Crystal, Symmetry, Case, Theory, Result
rhombohedral N₂Sc₃, R3̄m, -, SCAN, "near-Fermi-level density of states (DOS, window half-width ≈ 0.2 eV) 0.568 states/eV per atom"
cubic NbO, Pm3̄m, uniaxial strain ε = +1% along [111], LDA, "near-Fermi-level density of states (DOS, window half-width ≈ 0.2 eV) 0.394 states/eV per atom; energy relative to the unstrained structure 1.156 meV atom⁻¹; uniaxial stress (+ tensile, − compressive) 3.004 GPa"
WTi2Si6, C222, -, SCAN, "near-Fermi-level density of states (DOS, window half-width ≈ 0.2 eV) 0.263 states/eV per atom"
AgCuAl2, Pmm2, on the lattice of AgCuZn2, r2SCAN+rVV10, "near-Fermi-level density of states (DOS, window half-width ≈ 0.2 eV) 0.178 states/eV per atom; average v_F 8.000 10⁵ m/s"